First-principles data

Within r2SCAN+rVV10, the etch step *NH + HCl(g) → Cl (on 1 Ti) + *NH-H (HCl splitting its H-Cl bond; once the site has reacted with 1 HCl) on bare TiN(100) surface (1.16 nm² cell) is found to have a transition-state Bader charge of the reacting Ti atom of 1.85 e, a transition-state Bader charge of the reacting N atom of -1.68 e, a transition-state Bader charge of the reacting Cl atom of -0.52 e and a transition-state Bader charge of the reacting H atom of 0.37 e.
Within r2SCAN+rVV10, SiMe3(NMe2) adsorbed on dried amorphous SiO2, with strained, exposed Si and 1.4 free OH per nm² (coverage 0.69 per nm², intact) (remark: one small patch, and a learned potential made the glass; the surface is metastable, as it has a lower form) is found to have a surface deformation energy of 1.38 eV, a deformation energy of the adsorbate of 0.41 eV, an interaction energy between the deformed adsorbate and the deformed surface of -3.64 eV and a nonlocal vdW term of the adsorption energy of -0.51 eV.
Benzaldehyde adsorbed on amorphous Si3N4 with surface densities of 4.3 NH2 and 4.3 NH per nm² (1.16 nm² cell) was studied in transition-state theory on optB88-vdW//r2SCAN+rVV10 (remark: not checked against measurements; one patch of a glass that a learned potential made; the slab has a lower form), where its k_B T² d ln k_des/dT for molecular desorption at 250 °C equals 0.77 eV, its log10 of the molecular desorption rate constant in s⁻¹ at 150 °C equals 8.0, its log10 of the molecular desorption rate constant in s⁻¹ at 250 °C equals 9.8, its log10 of the molecular desorption rate constant in s⁻¹ at 350 °C equals 11.0 and its log10 of the molecular desorption rate constant in s⁻¹ at 450 °C equals 11.8.
Within r2SCAN (VASP), Hf on Ge's site at the extrinsic stacking fault on (111) in Ge (Fd-3m) (charge 0) is found to have a relaxation volume at a bulk-like site far from the fault plane of 14.2 Å^3.
A Ti atom (bonded to 1 O at 1.89 Å and 6 N at 2.05 to 2.34 Å; bonded to the added O; 2.1 Å into the electrode from the electrode's outer plane against the amorphous HfO2) at interstitial O (3.2 Å into the electrode from the electrode's outer plane against the amorphous HfO2) in a stack of junction of amorphous HfO2 and amorphous SiO2 between TiN(001) slabs with its oxygen content raised by 1.7 atoms per square nanometer was studied in r2SCAN ΔSCF (remark: atoms' shifts narrowly missed their lab check; one small model of the interface), where its Ti 2p chemical shift relative to the same atom in the absence of the defect equals 0.28 eV.
Within r2SCAN ΔSCF on r2SCAN+rVV10 geometries, a C atom (bonded to H and 2 C; one of 2 alike) of intact adsorbed thiophene on bare CoSi2(111), ending in a Si-Co-Si trilayer (coverage 0.91 per nm²) (remark: its lab check passed, but had no case like this) is found to have a C 1s core-level binding energy relative to E_F (calibrated against one experimental peak) of 284.23 eV.
Within HSE, Rh2Ga9 (No. 7) (r2SCAN structure, axes b < a < c) is found to have a ⟨v_F⟩ of 6.24 ×10⁵ m/s.
Within r²SCAN, the P_i defect in W (No. 229) (most stable site, P next to 6 W) is found to have a closest P-W contact of 2.14 angstrom and a P offset from the nearest ideal W position of 1.59 angstrom.
InCl3 on the bare p(2×2)-reconstructed Si(100) surface with buckled dimers (coverage 0.85 per nm², reacted: split into In (on Si) and 3 × Cl (on Si), 3 In-Cl bonds opened) was studied in RPBE-D3//r2SCAN+rVV10 (remark: the same calculation in r2SCAN+rVV10 missed its lab check; counts from the monomer, though the vapour can be largely dimers; other products may be lower), where its reactive adsorption energy from the gas (negative if exothermic) equals -4.35 eV.
gaseous IrCl(CO)3 (name: tricarbonylchloroiridium) was studied in ωB97M-V//ωB97X-D3(BJ), where its energy change on structural relaxation of the cation after vertical ionization equals -0.28 eV and its anion relaxation energy (E_relaxed − E_neutral geometry) equals -0.17 eV.
Within r2SCAN+rVV10//rev-vdW-DF2, the conversion of MoONCl* and H* to MoON* and HCl* on the mixed Mo–N termination of β-Mo2N(001) (remark: the same calculation in rev-vdW-DF2 missed its lab check; only an estimate, as no saddle converged) is found to have a reaction barrier referenced to the separately adsorbed reactants of 2.69 eV.
the product complex of the gas-phase reaction Si(CH3)3(NHSi(CH3)3) + HOSiH2OSiH2OH → Si(CH3)3(OSiH2OSiH2OH) + Si(CH3)3(NH2) (singlet; path: proton relay through the neighboring OH; second reactant: a molecular model of a pair of neighbouring silanols; surface modeled: silica) was studied in ωB97X-D3(BJ), where its Si-O bond distance (bond that forms during the reaction) equals 1.67 angstrom, its MBO of the Si–O bond that forms in the reaction equals 1.01, its H-N bond distance (bond that forms during the reaction) equals 1.01 angstrom, its MBO of the H–N bond that forms in the reaction equals 0.94, its H-O bond distance (bond that forms during the reaction) equals 0.99 angstrom and its MBO of the H–O bond that forms in the reaction equals 0.85.